When the indium aluminum gallium antimonide In3Al2GaSb6 (P31m, #157) (biaxially strained by -0.75% in the (0001) plane) is calculated with r2SCAN meta-GGA, the lattice strain perpendicular to the (0001) planes is 0.345 %.
When the cadmium zinc indium oxide CdZnIn4O8 (R3m, #160) (biaxially strained by +1.6% in the (0001) plane) is calculated with HSE06 hybrid DFT, the lattice strain perpendicular to the (0001) planes is -1.472 %.
When the magnesium cadmium sulfide MgCd2S3 (P3m1, #156) (biaxially strained by -1% in the (0001) plane) is calculated with r2SCAN meta-GGA, the lattice strain perpendicular to the (0001) planes is 0.944 %.
We ran r2SCAN meta-GGA on Fe2Co (P-3m1) (+1.5% biaxial strain in the (0001) plane) and found that its lattice strain perpendicular to the (0001) planes is -0.702 %.